First-principles data

- ordered Li2Mg0.5Cd0.5CoN2 (Pm): DFT-LDA (remark: not the ground state) enthalpy of formation -0.45 eV/atom
- ZnP2 (Pna21): PBEsol+D3(BJ) enthalpy of formation -0.19 eV/atom; vs lab value: ZnP2 (phase not stated): formation enthalpy = -24.3 kcal/mol (298 K)
- Pb3O4 (P42/mbc): HSE06 hybrid DFT (remark: doubtful: it includes the strain energy of another functional's geometry) enthalpy of formation -0.96 eV/atom; vs lab value: formation enthalpy = -171.7 kcal/mol, or -1.064 eV/atom (red lead, 298 K)
- BeCd4Se4S (I-4): DFT (PBEsol) enthalpy of formation -0.61 eV/atom
- AuCu4Mg3Zn (Fmm2): HSE06 hybrid DFT enthalpy of formation -0.14 eV/atom
- LaCu3Ge2 (P63/mmc): r2SCAN meta-GGA enthalpy of formation -0.39 eV/atom
- CsF6HgLi (P312): DFT (PBEsol) enthalpy of formation -1.79 eV/atom
- ordered Ga0.2Al0.8N (I-4): HSE06 hybrid DFT enthalpy of formation -1.30 eV/atom
- Ag3AsS4 (Pmn21): PET-OMat-S (machine-learned potential) enthalpy of formation -0.09 eV/atom
- V-phase AlSc2Si2: r2SCAN meta-GGA enthalpy of formation -0.75 eV/atom
- C4HfMoZr2 (C2/m): r2SCAN meta-GGA (remark: doubtful: it includes the strain energy of another functional's geometry) enthalpy of formation -0.82 eV/atom
- GeTa2 (I4/mcm): PET-OMat-S (machine-learned potential) enthalpy of formation -0.27 eV/atom
- Mo3N2 (R-3c): r2SCAN meta-GGA enthalpy of formation -0.35 eV/atom
- B2Mo2Ta (P4/mbm): PET-MAD-S 1.6 (machine-learned potential) enthalpy of formation -0.51 eV/atom
- MnNiS4 (Imma): DFT-LDA (remark: not the ground state; doubtful: it includes the strain energy of another functional's geometry) enthalpy of formation -0.45 eV/atom
- As2BeK2Rb2 (R-3m): rVV10 (remark: doubtful: it includes the strain energy of another functional's geometry) enthalpy of formation -0.44 eV/atom